Calculated properties

reduced-density amorphous InGaZnO₄ (ρ = 5.53 g cm⁻³), In atom (bonded to 5 O at 2.00 to 2.61 Å), non-defective cell, melt-quench realization 3; LAK on r2SCAN geometries (remark: such values missed their lab check, which had only other elements; a learned potential made the glass; the sign means little, as η is near 1); ¹¹⁵In quadrupole coupling C_Q (eQV_zz/h) 368 MHz